## Ga replacing Al at the Σ5 [001](210) symmetrical tilt boundary of fcc Al, one Ga per 0.18 nm² of grain boundary, 0 K tensile test along the boundary normal without Poisson contraction, 32-site bicrystal, smallest width 4.0 Å, boundary separation 15 Å, strain referenced to the pristine bicrystal length, tensile positive
DFT (PBEsol) results
σn at ε = 0%: 0.6 GPa
σn at ε = 3%: 3.4 GPa
σn at ε = 6%: 5.6 GPa
σn at ε = 9%: 7.4 GPa
σn at ε = 12%: 8.2 GPa
σn at ε = 15%: 8.8 GPa

## Σ7 (321)[-111] symmetric tilt grain boundary in bcc W, extension normal to the interface at 0 K, in-plane cell vectors frozen, 60-site bicrystal, minimum width 5.5 Å, interfaces 13 Å apart, 520 eV kinetic energy cutoff, strain relative to the solute-free bicrystal length, tensile stress positive
DFT (PBEsol) results
remark: not fully relaxed
σn at ε = 12%: 16.9 GPa

## perfect crystal of bcc Mo, stretched perpendicular to the (310) plane at 0 K, zero lateral and shear strain, smallest unit cell, which cannot slip, positive values tensile
DFT (r2SCAN) results
σn at ε = 18%: 41.1 GPa
σn at ε = 21%: 41.7 GPa
σn at ε = 24%: 42.1 GPa
σn at ε = 27%: 42.4 GPa
σn at ε = 27.75%: 42.4 GPa
σn at ε = 28.5%: 42.3 GPa

## Σ5 (210)[001] symmetric tilt grain boundary in fcc Cu, extension normal to the interface at 0 K, in-plane cell vectors frozen, 30-site bicrystal, minimum width 3.6 Å, interfaces 12 Å apart, 450 eV kinetic energy cutoff, strain relative to the solute-free bicrystal length, tensile stress positive
RPBE results
remark: not fully relaxed
σn at ε = 18.75%: 9.6 GPa
σn at ε = 19.5%: 9.9 GPa
σn at ε = 21%: 9.8 GPa